Computed values

monoclinic Ni6CuAl5 (No. 12)
functional: DFT (r2SCAN)
DOS within ~0.4 eV of EF: 0.512 states/eV per atom